Computed values

Within r2SCAN+U, Mg2VO3 [Cm] is found to have a shear modulus of 124 GPa and a Young's modulus of 301 GPa.

Within GGA-PBEsol, Zr6MnRu3Ga2O2 [R-3m] is found to have a shear modulus of 93 GPa and a Young's modulus of 240 GPa.

Within GGA-PBEsol, Y4Sc5Zr2Rh9B16 [P6/mmm] is found to have a shear modulus of 115 GPa and a Young's modulus of 287 GPa.

Within r2SCAN+U, GaV2O4 [Cm] is found to have a shear modulus of 79 GPa and a Young's modulus of 209 GPa.

TaOs2 [I4_1/amd] was studied in r²SCAN, where its shear modulus equals 144 GPa and its Young's modulus equals 376 GPa.

SrReO3 [Pnma] was studied in r²SCAN, where its shear modulus equals 75 GPa and its Young's modulus equals 200 GPa.

V4MnNi10 [Immm] was studied in r²SCAN, where its shear modulus equals 92 GPa and its Young's modulus equals 241 GPa.

Within r²SCAN, Mn13Si11N24 [P-4] is found to have a shear modulus of 92 GPa and a Young's modulus of 237 GPa.

Within r²SCAN, HgGaAsTe [P3m1] is found to have a shear modulus of 23 GPa and a Young's modulus of 60 GPa.

Within r2SCAN+U, Cr16O23 [C2] is found to have a shear modulus of 113 GPa and a Young's modulus of 289 GPa.

Ti7MnAl24 [P4mm] was studied in r²SCAN, where its shear modulus equals 90 GPa and its Young's modulus equals 213 GPa.

Within r²SCAN, antiperovskite Mn3NiN [Pm-3m] is found to have a shear modulus of 85 GPa and a Young's modulus of 212 GPa.

MnPO4 [C2/c] was studied in r2SCAN+U, where its shear modulus equals 63 GPa and its Young's modulus equals 153 GPa.

Li2Co2Rh2Ga5 [Pmmn] was studied in r²SCAN, where its shear modulus equals 51 GPa and its Young's modulus equals 135 GPa.

Within r²SCAN, BaGeIrO6 [P-31c] is found to have a shear modulus of 43 GPa and a Young's modulus of 114 GPa.

Within r2SCAN+D4, Bi2Sb2PoSe2 [R-3m] is found to have a shear modulus of 20 GPa and a Young's modulus of 51 GPa.